Calculated properties

| Crystal | System | Theory | Result |
|---|---|---|---|
| gaseous Al2(C11H23NO3)2(Me)2 (C11H23NO3 has SMILES COCCN(CC(C)(C)[O-])CC(C)(C)[O-]) | from the crystal with space group P-1, 1 formula unit per primitive cell | rev-vdW-DF2 | electric dipole moment 0.00 D; lowest harmonic vibrational wavenumber 17 cm⁻¹; Al-O bond length (avg.) 1.846 angstrom; Al-C bond length (avg.) 1.986 angstrom; Al-N bond length (avg.) 2.304 angstrom |
| gaseous Hf(SiCl3)F3 | - | ωB97X-D3(BJ) | electric dipole moment 1.00 D |
| gaseous W(C2Me2)(CO)5 | name: (2-butyne)pentacarbonyltungsten | ωB97M-V without VV10//ωB97X-D3(BJ) | electric dipole moment 3.68 D |
| gaseous Ti(N(CH3)2)2(C2H5)Cp | - | ωB97X-D3(BJ) | electric dipole moment 1.19 D |
| gaseous SiBr3NHN(CH3)2 | - | ωB97X-D3(BJ) | electric dipole moment 3.38 D |
| gaseous Ru((CH3)3CNH)(Me-amd)(CO)2 | Me-amd: N,N'-dimethylacetamidinate | ωB97X-V | electric dipole moment 3.53 D |
| gaseous Al2(CH2SiMe3)4(OiPr)2 (CH2SiMe3 has SMILES C[Si](C)(C)[CH2-]) | from the crystal with space group P-1, 2 formula units per primitive cell, hypothetical packing copied from the In analogue | rev-vdW-DF2 | electric dipole moment 0.43 D; Al-O bond length (avg.) 1.871 angstrom; Al-C bond length (avg.) 1.975 angstrom |
| gaseous Zr(C12H28N2Si2)2 (C12H28N2Si2 has SMILES C[Si](C)(C)[N-]C1CCCCC1[N-][Si](C)(C)C) | from the crystal with space group P31, 3 formula units per primitive cell | rev-vdW-DF2 | electric dipole moment 0.00 D; Zr-N bond length (avg.) 2.076 angstrom |
| gaseous As(NH2)(OtBu)2 | name: aminobis(tert-butoxy)arsine | ωB97M-V without VV10//ωB97X-D3(BJ) | electric dipole moment 1.14 D |
| gaseous SiHF(CH3)2 | - | ωB97X-D3(BJ) | electric dipole moment 1.92 D |
| gaseous Al(CH3S)(CH3)Cl | - | ωB97X-D3(BJ) | electric dipole moment 0.32 D |
| gaseous Mo(OSi(CH3)(OSiH3)2)(OH)Cl4 | - | ωB97X-D3(BJ) | electric dipole moment 1.34 D |
| gaseous Fe(CO)4(NMe3) | name: tetracarbonyl(trimethylamine)iron | ωB97M-V without VV10//ωB97X-D3(BJ) | electric dipole moment 4.81 D |
| gaseous Cr(C13H16)(CO)3 (C13H16 has SMILES C1=CC(Cc2ccccc2)CCC1) | from the crystal with space group P21/c, 4 formula units per primitive cell | rev-vdW-DF2 | electric dipole moment 6.43 D; Cr-C bond length (avg.) 2.083 angstrom |
| gaseous Mo(OH)Cl3I | - | ωB97X-D3(BJ) | electric dipole moment 1.00 D |
| gaseous Rh(OH)3F3 | - | ωB97X-D3(BJ) | electric dipole moment 2.60 D |
| gaseous SiF(OCH3)3 | - | ωB97X-D3(BJ) | electric dipole moment 0.27 D |
| gaseous Sc(CH3O)2Cl | - | ωB97X-D3(BJ) | electric dipole moment 3.81 D |
| gaseous GeCl3OCH2CH3 | - | ωB97X-D3(BJ) | electric dipole moment 1.97 D |
| gaseous Ni(thd)2(tmeda) | from the crystal with space group P21/c, 4 formula units per primitive cell | rev-vdW-DF2 | electric dipole moment 2.95 D; Ni-O bond length (avg.) 2.008 angstrom; Ni-N bond length (avg.) 2.183 angstrom |
| gaseous Hg2I4, the dimer of HgI2 | from the crystal with space group I41/amd, 8 formula units per primitive cell | rev-vdW-DF2 | electric dipole moment 0.00 D; lowest harmonic vibrational wavenumber 7 cm⁻¹ |
| gaseous GaC8H20NO, the monomer of Ga2(C6H14NO)2(Me)4 (C6H14NO has SMILES CC(C)N([O-])C(C)C) | from the crystal with space group P-1, 1 formula unit per primitive cell, hypothetical packing copied from the Al analogue | rev-vdW-DF2 | electric dipole moment 0.75 D; lowest harmonic vibrational wavenumber 31 cm⁻¹ |
| gaseous Ti(NHtBu)(OMe)3 | name: (tert-butylamido)trimethoxotitanium | ωB97M-V without VV10//ωB97X-D3(BJ) | electric dipole moment 0.54 D |
| gaseous Cu(P(CH3)3)(CH3O) | - | ωB97X-D3(BJ) | electric dipole moment 8.01 D |
| gaseous Ti(OMe)4(OMe2) | name: (dimethyl ether)tetramethoxotitanium | ωB97M-V without VV10//ωB97X-D3(BJ) | electric dipole moment 1.36 D |
| gaseous Pb(C12H28NP2Te2)2 (C12H28NP2Te2 has SMILES CC(C)P(=[Te])(N=P([Te-])(C(C)C)C(C)C)C(C)C) | from the crystal with space group C2/c, 4 formula units per primitive cell | rev-vdW-DF2 | electric dipole moment 2.29 D; Pb-Te bond length (avg.) 3.075 angstrom |
| gaseous V(OH)Cl3I | - | ωB97X-D3(BJ) | electric dipole moment 2.08 D |